Simulation summary

With r2SCAN meta-GGA, we obtain for a self-trapped hole (STH) in alpha-GaPO4 a self-trapping energy E_ST of 0.93 eV, a trap level above the valence band edge of 2.29 eV, a strain energy of the distorted lattice of 1.36 eV and a migration barrier of 0.39 eV.
Calculations on electron self-trapping in RbLuO2 (No. 166) with r2SCAN meta-GGA (remark: no self-trapped carrier was found) yield a self-trapping energy E_ST of 0.00 eV.
Calculations on a self-trapped hole (STH) in LiMg4Os2H13 (No. 194) with r2SCAN meta-GGA yield a self-trapping energy E_ST of 0.83 eV, a trap level above the valence band edge of 2.22 eV, a strain energy of the distorted lattice of 1.39 eV and a migration barrier of 0.10 eV.
Calculations on a self-trapped hole (STH) in massicot (PbO) with r²SCAN+rVV10 yield a self-trapping energy E_ST of 0.27 eV, a trap level above the valence band edge of 0.95 eV, a strain energy of the distorted lattice of 0.68 eV and a migration barrier of 0.06 eV.
With r2SCAN meta-GGA, we obtain for electron self-trapping in Hg2P3Cl (No. 15) (remark: no self-trapped carrier was found) a self-trapping energy E_ST of 0.00 eV.
With r2SCAN meta-GGA, we obtain for a self-trapped hole (STH) in gittinsite (CaZrSi2O7) a self-trapping energy E_ST of 0.98 eV, a trap level above the valence band edge of 2.41 eV, a strain energy of the distorted lattice of 1.43 eV and a migration barrier of 0.43 eV.
Calculations on electron self-trapping in RbYS2 (No. 166) with r²SCAN+rVV10 (remark: no self-trapped carrier was found) yield a self-trapping energy E_ST of 0.00 eV.
With r2SCAN meta-GGA, we obtain for a self-trapped hole (STH) in BeSnP2 (No. 122) (remark: no self-trapped carrier was found) a self-trapping energy E_ST of 0.00 eV.
Calculations on electron self-trapping in SrBiO2Br (No. 63) with r2SCAN meta-GGA yield a self-trapping energy E_ST of 0.17 eV, a depth of the level below the bottom of the conduction band of 1.36 eV, a strain energy of the distorted lattice of 1.19 eV and a migration barrier of 0.17 eV.
With r2SCAN meta-GGA, we obtain for a self-trapped hole (STH) in Na3SbO3 (No. 217) a self-trapping energy E_ST of 0.45 eV, a trap level above the valence band edge of 1.06 eV and a strain energy of the distorted lattice of 0.61 eV.
With r2SCAN meta-GGA, we obtain for a self-trapped hole (STH) in BeZnSi2P4 (No. 82) (remark: no self-trapped carrier was found) a self-trapping energy E_ST of 0.00 eV.
Calculations on a self-trapped electron in Cu2HgSiSe2S2 (Fmm2) with r2SCAN meta-GGA (remark: no self-trapped carrier was found) yield a self-trapping energy E_ST of 0.00 eV.